{"formula": "bare Ru(0001) slab", "case": "reaction [C4H9S]* + HfCp(NMe2)3 → NMe2* + [C4H9S]Hf(C5H5)(NMe2)2 (HfCp(NMe2)3 = (cyclopentadienyl)tris(dimethylamido)hafnium) at a full inhibitor layer of butanethiol (bound by BuSH → C4H9S* + ½ H2; 5.7 per nm²), 1.57 nm² slab cell, gas phase at 10 Pa", "xc": "transition-state theory on r2SCAN+rVV10", "remark": "not checked against measurements; a structure isn't fully relaxed; a surface atom is drawn up, over an unknown barrier; an inhibitor lifts off the surface, over an unknown barrier; from a constrained structure, not a true saddle; with estimated vibrations", "log10 of the prefactor of the reaction from the adsorbed state in s⁻¹ at 250 °C": 8.4, "log k (base 10, k in s⁻¹) for the surface reaction from the adsorbed state at 250 °C": -51.6}
{"formula": "bare Co(0001) slab", "case": "reaction [C6H17N2Si]* + CoCp2 → C5H5* + [C6H17N2Si]Co(C5H5)* (CoCp2 = bis(cyclopentadienyl)cobalt) at a full inhibitor layer of bis(dimethylamino)dimethylsilane (bound by SiMe2(NMe2)2 → SiC6H17N2* + ½ H2; 0.7 per nm²), 1.47 nm² slab cell, gas phase at 10 Pa", "xc": "transition-state theory on r2SCAN+rVV10", "remark": "not checked against measurements; with estimated vibrations", "log10 of the prefactor of the reaction from the adsorbed state in s⁻¹ at 250 °C": 11.2, "log k (base 10, k in s⁻¹) for the surface reaction from the adsorbed state at 250 °C": 0.4}
{"formula": "methyl-terminated amorphous SiO2 with residual OH (2.8 Si-CH3 and 1.4 OH per nm²), a model of SiOCH", "case": "reaction [C4H12NSi]* + Ru(acac)2(CO)2 → [C4H12NSi]Ru(acac)2(CO)* + CO (Ru(acac)2(CO)2 = bis(acetylacetonato)dicarbonylruthenium) at a full inhibitor layer of bis(dimethylamino)dimethylsilane (bound by SiMe2(NMe2)2 + H* → SiC4H12N* + C2H7N; 0.7 per nm²), 1.45 nm² slab cell, gas phase at 10 Pa", "xc": "transition-state theory on r2SCAN+rVV10", "remark": "not checked against measurements; one patch of a glass that a learned potential made; the slab may have a lower form; with estimated vibrations", "log10 of the prefactor of the reaction from the adsorbed state in s⁻¹ at 250 °C": 11.7, "log k (base 10, k in s⁻¹) for the surface reaction from the adsorbed state at 250 °C": -9.7}
{"formula": "OH-terminated disordered RuO2 layer on Ru(0001) at 3.8 OH/nm², modelling native ruthenium oxide", "case": "reaction H2 → H* + H*, 1.57 nm² slab cell, gas phase at 10 Pa", "xc": "transition-state theory on r2SCAN+rVV10", "remark": "this method missed its lab check on barriers; one patch of a glass that a learned potential made; with estimated vibrations", "log10 of the prefactor of the reaction from the adsorbed state in s⁻¹ at 250 °C": 12.2, "log k (base 10, k in s⁻¹) for the surface reaction from the adsorbed state at 250 °C": 12.7}
{"formula": "amorphous WO3 slab with a surface OH density of 4.1 per nm², modeling the native oxide on tungsten", "case": "reaction MoCl5 → MoCl4* + Cl* at a full inhibitor layer of bis(dimethylamino)dimethylsilane (bound by SiMe2(NMe2)2 + 2 H* → SiC4H13N* + C2H7N; 2.0 per nm²), less one molecule per cell,, 1.46 nm² slab cell, gas phase at 10 Pa", "xc": "transition-state theory on r2SCAN+rVV10", "remark": "not checked against measurements; an unconfirmed saddle; one patch of a glass that a learned potential made; with estimated vibrations", "log10 of the prefactor of the reaction from the adsorbed state in s⁻¹ at 400 °C": 13.2, "log k (base 10, k in s⁻¹) for the surface reaction from the adsorbed state at 400 °C": 5.6}
{"formula": "bare W(110) slab", "case": "reaction [C5H4N]* + Ru(tmm)(CO)3 → [C5H4N]Ru(tmm)(CO)2* + CO (Ru(tmm)(CO)3 = tricarbonyl(trimethylenemethane)ruthenium) at a full inhibitor layer of pyridine (bound by pyridine → C5H4N* + ½ H2; 4.7 per nm²), 1.48 nm² slab cell, gas phase at 10 Pa", "xc": "transition-state theory on r2SCAN+rVV10", "remark": "not checked against measurements; from a constrained structure, not a true saddle; other bonds change too; with estimated vibrations", "log10 of the prefactor of the reaction from the adsorbed state in s⁻¹ at 250 °C": 10.4, "log k (base 10, k in s⁻¹) for the surface reaction from the adsorbed state at 250 °C": -16.2}
{"formula": "m-ZrO2(-111) hydroxylated with 4.5 bridging OH nm⁻²", "case": "reaction [C6H6N]* + MoCl5 → Cl* + [C6H6N]MoCl4* at a full inhibitor layer of aniline (bound by aniline + OH* → C6H6N* + H2O; 2.3 per nm²), 1.33 nm² slab cell, gas phase at 10 Pa", "xc": "transition-state theory on r2SCAN+rVV10", "remark": "not checked against measurements; from a constrained structure, not a true saddle; with estimated vibrations", "log10 of the prefactor of the reaction from the adsorbed state in s⁻¹ at 400 °C": 13.2, "log k (base 10, k in s⁻¹) for the surface reaction from the adsorbed state at 400 °C": 8.2}
{"formula": "bare Pt(111)", "case": "reaction Hf(NMe2)4 → Hf(NMe2)3* + NMe2* (Hf(NMe2)4 = tetrakis(dimethylamido)hafnium) at a full inhibitor layer of aniline (bound by aniline → aniline*; 1.8 per nm²), 1.67 nm² cell, gas at 10 Pa", "xc": "transition-state theory on r2SCAN+rVV10", "remark": "not checked against measurements; an unconfirmed saddle; the inhibitors move aside, over an unknown barrier; with estimated vibrations", "log10 of the prefactor of the reaction from the adsorbed state in s⁻¹ at 250 °C": 11.7, "log k (base 10, k in s⁻¹) for the surface reaction from the adsorbed state at 250 °C": -3.5}